{"formula": "C10H26IKN2O6", "sg": "P-1, No. 2", "case": "p-type conduction", "xc": "r²SCAN + spin-orbit coupling", "remark": "The holes are so heavy that they may hop rather than move in bands, which the calculation assumes", "S at carrier concentration 1e+18 cm⁻³ and T = 300 K [uV/K]": 731, "S at carrier concentration 1e+19 cm⁻³ and T = 300 K [uV/K]": 532, "S at carrier concentration 1e+20 cm⁻³ and T = 300 K [uV/K]": 334, "S at carrier concentration 1e+21 cm⁻³ and T = 300 K [uV/K]": 140}
{"formula": "Cs4CaMg3F12", "sg": "R-3m, No. 166", "xc": "r2SCAN", "vibrational frequency with the highest IR intensity [cm^-1]": 440, "intensity of the strongest IR band [km/mol]": 1660, "sum of IR intensities [km/mol]": 4563, "max. polar LO freq. [cm^-1]": 550}
{"formula": "K3Cu3P2", "sg": "R-3m", "xc": "r²SCAN + spin-orbit coupling", "remark": "The undoped crystal's own electrons and holes change the coefficient by 10 μV/K or more up to 10¹⁸ per cm³ at 900 K, and the second set's often at heavier doping and lower temperature too. Those values hang on the gap, and on giving electrons and holes the same relaxation time. r2SCAN usually makes a gap too narrow. HSE06 gives these bands a gap of 2.08 eV", "Seebeck coefficient S (undoped, DOS scattering, 900 K) [uV/K]": -794}
{"formula": "CaGe4O9", "sg": "C2, No. 5", "xc": "r2SCAN", "computed minimum vertical gap between the valence and conduction bands [eV]": 4.01}